formula; space group; case; theory; remark; result
amorphous phase of In-Ga-Zn-O with 2:1:2 cation stoichiometry; -; "O atom (neighbours Ga at 1.81 Å (which has 4 O), Zn at 2.01 Å (3 O), In at 2.43 Å (6 O), In at 2.51 Å (6 O); 3.15 Å from the defect) at an O vacancy (charge 0; the missing O was bonded to 3 In and 1 Zn; nearest metals In at 1.7 Å, Zn at 1.8 Å, In at 2.1 Å, In at 2.6 Å and Zn at 3.5 Å), 1 eV line broadening, absolute energy scale set by the measured peak of ZnO"; LAK with a full core hole on r2SCAN geometries; "not checked against measurements; a learned potential made the glass"; "cross section at the 1st of 2 maxima in the O K-edge NEXAFS spectrum 1.04 Mb; σ_abs at O K-edge peak 2 of 2 0.62 Mb"
amorphous phase of In-Ga-Zn-O with 1:3:2 cation stoichiometry; -; "O atom (bonded to 1 Ga and 2 Zn; 2.66 Å from the defect) at an O vacancy holding one H (charge +1; as H on metal; the missing O was bonded to 2 Ga and 2 Zn; nearest metals Zn at 1.7 Å, Ga at 1.9 Å, Ga at 2.3 Å, Zn at 2.4 Å and Ga at 3.4 Å)"; r2SCAN meta-GGA; "such values missed their lab check; a learned potential made the glass"; "C_Q(¹⁷O) -3.46 MHz; electric field gradient asymmetry parameter 0.85"
solid Fe(C13H21)(P5) (C13H21 has SMILES CC(C)(C)c1cc[c-](C(C)(C)C)c1); -; molecular crystal, space group Pca21, 4 formula units per primitive cell, an ordered model of a disordered crystal; rev-vdW-DF2; -; "calculated density 1.512 g/cc; shortest lattice parameter 6.528 Å; second largest of the lattice parameters a, b and c 14.017 Å; longest unit-cell edge 18.624 Å"
amorphous phase of In-Ga-Zn-O with 3:2:1 cation stoichiometry; -; "O atom (bonded to 3 In and 1 Ga; 2.60 Å from the defect) at an O vacancy (charge +2; the missing O was bonded to 4 In; nearest metals In at 2.2 Å, In at 2.4 Å, In at 2.5 Å, In at 2.5 Å and In at 3.0 Å)"; LAK on r2SCAN geometries; "such values missed their lab check; a learned potential made the glass"; C_Q(¹⁷O) 3.24 MHz
OH-terminated amorphous Ta₂O₅ (4.7 OH nm⁻²); -; "surface O atom (bonded to Ta, and to Ti of the adsorbate; 1.0 Å below the adsorbate-free surface's top heavy atom) beside the adsorbed product of the step O-H* + O-Ti(NMe2)3* → (O)2Ti(NMe2)2* + HNMe2 (earlier: Ti(NMe2)4 binds at O-H and loses NMe2 as HNMe2), adsorbate coverage of 0.79 per nm²"; HSE06 ΔSCF on r2SCAN+rVV10 geometries; "its lab check passed, but had no case like this; one small patch, and a learned potential made the glass; the surface is metastable, as it has a lower form; the product may have lower forms"; "binding energy Eb of the oxygen 1s level with respect to the vacuum level of the surface without adsorbates (calibrated to one measured line) 534.46 eV; ΔBE(O 1s) vs. the substrate peak -0.85 eV"
interstitial nitrogen near the interface between amorphous Al₂O₃ and the underlying amorphous InGaZnO₄; -; 1.1 Å into the amorphous InGaZnO4 from interface 1, bonded to 1 Ga + 2 O at charge +3, bonded to 1 Al + 1 Ga + 1 O + 1 Zn at charge -1; HSE06 hybrid DFT; one site in one model; "spin-only total magnetic moment of the supercell, charge state 0 1 μ_B; length of the shortest bond formed by the N atom, with O, charge state 0 1.313 Å; IAO-based partial atomic charge on N at total charge 0 -0.43 e; largest Hirshfeld atomic magnetic moment, on N, in charge state 0 0.60 μ_B"
interstitial oxygen close to the interface between Al₂SiO₅ and GaN(0001); -; 5.4 Å into the GaN from interface 2, the N face, (000-1), of GaN against Al2SiO5, bonded to 4 Ga at charge +2, bonded to 3 Ga at charge -2; HSE06 hybrid DFT; "one site in one model; this method missed its lab check"; spacing of the (q/q−1) and (q+1/q) charge transition levels, U_eff = ε(q/q−1) − ε(q+1/q), at q = -1 -1.45 eV
the gas-phase oxidative addition Cu(acac) + N2H4 → Cu(acac)(NH2)2; -; acac: acetylacetonate; ωB97M-V//ωB97X-D3(BJ); "this method missed its lab check on activation energies; spin-contaminated"; singlet TS enthalpy relative to isolated reactants (T = 298 K) 49.4 kJ mol⁻¹
low quartz (silicon dioxide); -; nearest-neighbor Mg_Si–V_O pair, net spin moment: 0 μB for charge 0, 1 μB for charge -1, metastable defect configuration for charge 0; r2SCAN meta-GGA; "it has rearranged away from the named sites; this method missed its lab check"; "(0/−1) charge transition level above the VBM 3.27 eV; (0/−1) charge transition level below the CBM 3.33 eV"
gas-phase ligand exchange between TaH(CH₃)₂Cl₂ and BH₃ to form TaH₂(CH₃)Cl₂ and BH₂CH₃; -; -; ωB97X-D3(BJ); -; "entropy of reaction at 298 K and 1 bar 21.6 J/(mol K); ΔZPE of reaction 4.1 kJ mol⁻¹"
clean Al(111); -; "reaction Br* + H* → HBr (ligand's removal by adsorbed hydrogen; following HBr → Br* + H*), lateral cell area of 1.10 nm²"; transition-state theory on RPBE//r2SCAN+rVV10; "not checked against measurements; the products lie above the transition state; this method's largest rise lies between other states"; "lg(k/s⁻¹), path start → TS, at 100 °C 1.2; lg(k/s⁻¹), path start → TS, at 200 °C 3.8; lg(k/s⁻¹), path start → TS, at 300 °C 5.6; lg(k/s⁻¹), path start → TS, at 400 °C 6.8"
surface step MoCl₄* + SiH₃* → MoCl₃* + SiH₃Cl* on the silicon-terminated (110) face of Mo₅Si₃; -; -; rev-vdW-DF2; "this method missed its lab check; a bond is so stretched that an adsorbate may be little more than its pieces; the barrier may be far too high, as the path may not begin at the reactant's lowest pose; the path may not begin at the reactant's pose"; activation energy relative to the separately adsorbed reactants 1.38 eV
bare (0001) surface of hexagonal La₂O₃; -; "band of the Hf-O stretch of O bonded to Hf and three La (mixed with the La-O stretch of O bonded to Hf and three La; Hf-O stretch of O bonded to Hf and two La; one mode per cell) at the reacting site after the step HfCl4 → HfCl3* + Cl*, A_cell = 1.2 nm²"; DFT (PBEsol); "other bonds also changed, which the equation doesn't show; the product may have lower forms"; average interatomic distance in the bonds that stretch 2.000 Å
single Co adatom on one pseudomorphic layer of Ru grown on Pt(111); -; -; RPBE; "the same calculation in r2SCAN+rVV10 missed its lab check on metal adatoms; the added element's arrangement is assumed"; Eb of the adatom relative to the free atom (negative = bound) -4.249 eV
amorphous phase of In-Ga-Zn-O with 1:4:1 cation stoichiometry; -; "O atom (bonded to 3 Ga; 3.91 Å from the defect) at an O vacancy (charge +2; the missing O was bonded to 1 In and 2 Ga; nearest metals In at 1.8 Å, Ga at 2.2 Å, Ga at 2.5 Å, In at 3.2 Å and Ga at 3.5 Å)"; r2SCAN meta-GGA; "such values missed their lab check; a learned potential made the glass; includes a lasting rearrangement of the glass"; "C_Q(¹⁷O) 4.83 MHz; electric field gradient asymmetry parameter 0.57"
(111) surface of CoSi₂, terminated by a Si-Co-Si trilayer and initially bare, after adsorbing 16.4 Cl per square nanometre; -; removal of one surface atom as Co(g), A = 1.10 nm² per surface cell; r2SCAN+rVV10; "not checked against measurements; a rebuilt layer, which a real surface needn't reach; an upper bound; r2SCAN+rVV10's magnetism here may be an artefact"; lowest-energy removal cost among the sites examined, any ligands taken off the surface 5.56 eV
the reaction Mo(C6H6)(CO)3* → Mo(C6H6)(CO)2* + CO* on Mo(110) precovered with 9.1 NH per nm²; -; 1.75 nm² cell; harmonic transition-state theory on r2SCAN+rVV10//rev-vdW-DF2; "the same calculation in rev-vdW-DF2 missed its lab check on clean surfaces' barriers; the layer rearranges into a lower form than its reference; the barrier may be too high, as the path starts above the reactants' lowest state; counts from the reactant's rearranged layer; the top may be too high, as its layer is in a higher form than the reactant's; may be too fast, as any rise to the separated fragments isn't counted"; "log₁₀ of the forward rate constant kf (s⁻¹) at 200 °C -1.5; log₁₀ of the forward rate constant kf (s⁻¹) at 300 °C 1.0; log₁₀ of the forward rate constant kf (s⁻¹) at 400 °C 2.7"
ruthenium metal; P6₃/mmc, #194; cleavage along a (0001) plane doped with Ta at Ru sites, tantalum sheet concentration 3.95/nm², equivalent to 1 in every 4 primitive planar cells, neutral supercell, split at an interlayer distance of 2.13 Å; PBEsol on rescaled r2SCAN geometries; not checked against measurements; "change in rigid work of separation per Ta atom relative to the pure crystal -0.11 eV; maximum traction under rigid separation (estimated at the r2SCAN peak-traction opening) 41.1 GPa; relative change in peak traction compared with the pure crystal, estimated at the r2SCAN peak opening -2.3 %"
amorphous indium hafnium zinc oxide (In:Hf:Zn = 3:1:2 in atomic ratio) with interstitial hydrogen; -; -1 charge state, hydroxyl O coordinated to Zn (1.97 Å), In (2.30 Å) and Hf (2.32 Å), H 1.8 Å from its second-nearest O; r2SCAN meta-GGA; "a learned potential made the glass; this method's wavenumbers just missed their lab check"; "harmonic O-H stretching frequency 3314 1/cm; r(O–H) 0.986 Å; net charge on H by Bader partitioning 0.60 e"
alpha-quartz germanium oxide; -; V_Ge defect, net spin moment: 0 μB for charge -2, 1 μB for charge -3, metastable defect configuration for charge -2; r2SCAN meta-GGA; "a lower electronic state was found; one charge is never the lowest (negative U); an unsure charge correction; one vibration describes it poorly; from an extrapolated curve; such values missed their lab check"; Huang–Rhys S of the final charge state -3 after a vertical transition at the geometry of charge state -2 130
4H-carborundum; -; nearest-neighbor Cᵢ–Fᵢ pair, ground-state structure at each charge state q; HSE06 hybrid DFT; not checked against measurements; "lowest of the three principal elastic dipole components, charge -3, Fermi level pinned to the VBM (positive = lattice dilation) 13.5 eV; middle of the three eigenvalues of the elastic dipole P, charge state q = -3, Fermi level pinned at the VBM, P > 0 for expansion 30.1 eV; largest principal value of the elastic dipole tensor in charge state -3 with the Fermi level at the VBM (positive for lattice expansion) 44.6 eV"
layer-ordered Y-substituted AlN (layered hexagonal, no buckling allowed, 25 cation% Y in total, all in alternate basal planes); -; no external stress, supercell composition Al₃₆Y₁₂N₄₈; HSE06 on r2SCAN+rVV10 geometries; not checked against measurements; "valence-band-edge shift from the wurtzite phase, referenced to the anions 0.48 eV; CBM offset from the wurtzite phase with alignment at the anions -0.45 eV"
Cu; Fm-3m; ordered alloy with Ta on 1 of 16 Cu sites, neutral Cu15Ta cell of symmetry Im-3m, in tension along [110], other stresses relaxed; r2SCAN meta-GGA; -; "true tensile stress at 1% strain 1.20 GPa; true tensile stress at 2.5% strain 2.61 GPa; true tensile stress at 5% strain 3.94 GPa; true tensile stress at 6.2% strain 4.11 GPa; true tensile stress at 7.5% strain 3.96 GPa"
thermal ALD of RuAl on Al/Ru-terminated RuAl(110) from [RuCl2(CO)3]2, then Al(CH3CH(CH2)CH3)3; -; doses: 10 Pa for 2 s then 100 Pa for 10 s, with 5 s purges; a mean-field microkinetic model on r2SCAN+rVV10//rev-vdW-DF2 (worse than guessing on published processes); "this model missed its lab check; growth from the precursor alone may be false; the model has no sink for the precursor's carbon, so any that stays limits growth; the slab's lower magnetic state isn't used; self-limited growth, off the film's composition, with solid C favoured; the amount may depend on the film's assumed reach; the outcome rests on a by-product's vapour pressure, which is very unsure"; "net areal density of Al atoms added per cycle at 400 °C 46 atoms/nm²; net areal density of Ru atoms added per cycle at 400 °C 30 atoms/nm²"
gas-phase reaction LaCp2(vinyl) → LaCp2 + vinyl; -; -; a collision-limit estimate on ωB97M(2)//PBE0-D3(BJ); not checked against measurements; "log10 of an upper bound on the high-pressure rate constant in s⁻¹ at 200 °C -17.0; log10 of an upper bound on the high-pressure rate constant in s⁻¹ at 300 °C -10.6; log10 of an upper bound on the high-pressure rate constant in s⁻¹ at 400 °C -6.2"
SiH₂Cl₂* → SiHCl₂* + H* on O-precovered, Si-terminated tetragonal WSi₂(112) (14.5 O/nm²); -; lateral cell area: 1.24 nm²; rev-vdW-DF2; "the layer has a lower arrangement that the search missed; the barrier may be too high, as the path starts above the reactants' lowest state; the surface itself rearranges; the layer rearranges into a higher form than its reference, and a lower one may exist; may include a further rebuilding of the surface"; "Si–H distance in the transition state, breaking bond 1.75 Å; magnitude of the imaginary vibrational wavenumber at the saddle point, slab kept rigid 296 1/cm; net QTAIM charge on the adsorbate in the transition state -0.25 e; zero-point energy correction to the forward activation energy -0.10 eV"
elemental silicon; -; S_Si defect, charge +1, spin 1/2, about Td symmetry, nucleus: Si with 4 Si at 2.35 to 2.36 Å, 3.86 Å from the atom with the most spin, mean of 12 alike; r2SCAN on HSE06 geometries; the isotropic part lacks core polarization; "²⁹Si Fermi contact term -4.27 MHz; anisotropic HF interaction constant b for ²⁹Si (defined by A∥ = a + 2b) -0.50 MHz"
rhombohedral bismuth triselenide; R3̄m, #166; Re_Bi defect; r2SCAN+rVV10; the spin is unsure; "number of unpaired electrons in the +2 charge state 2; number of unpaired electrons in the +1 charge state 3; Re local moment for q = +2 (PAW sphere) 1.73 μ_B; Re local moment for q = +1 (PAW sphere) 2.25 μ_B"
m-hafnium dioxide; -; nearest-neighbor Nb_Hf–Zr_Hf pair, charge 0, spin 1/2, about C1 symmetry, nucleus: Hf with 7 O at 2.05 to 2.24 Å, 3.39 Å from the atom with the most spin; DD-PBE0 on HSE06 geometries; "hardly checked against measurements for such a metal; the isotropic part lacks core polarization"; "isotropic hyperfine coupling constant of ¹⁷⁷Hf 6.00 MHz; dipolar ¹⁷⁷Hf hyperfine coupling constant T (A∥ = a_iso + 2T) 0.50 MHz"
clean Rh(111); -; "band of the umbrella of CH3 bonded to N (mixed with the antisymmetric deformation of CH3 bonded to Si; 2 modes per cell) at the reacting site after the step SiMe3(NMe2) → SiMe3* + NMe2*, A_cell = 1.0 nm²"; r2SCAN+rVV10; "such values missed their lab check in r2SCAN+rVV10; the product may have lower forms"; "intensity-weighted centroid of the harmonic frequencies 1433 1/cm; harmonic wavenumber ν̃ of the deuterated analogue (D instead of H) 1036 1/cm"
zinc-blende Ge₀.₅Si₀.₅; -; Na_Ge defect; DD-RSH-CAM; -; "(+1/0) charge transition level above the VBM 0.19 eV; (+1/0) charge transition level below the CBM 0.82 eV"
Sn-N bond-breaking reaction in wet etching of an oxidized tin nitride surface (modeled as the cluster SnF₃-NHSn(OH)₃) by aqueous HF; -; 1 M etchant, 3 more waters treated explicitly, bond from the metal to the incoming group forms first; LC-ωPBE-D3(BJ)/SMD//B3LYP-D4; "this method missed its lab check; the change with temperature is unreliable; rough, as its top isn't a saddle; the metal has fewer neighbors than in many solids, so may react far more easily than its film; the metal may hold too few waters; ωB97M-V's barriers on metals are below measured ones; forms with a further bridge, which can be much lower, were left out"; log10 of the pseudo-first-order Eyring rate constant per bond in s⁻¹ at 80 °C and 1 mol/L etchant -2.0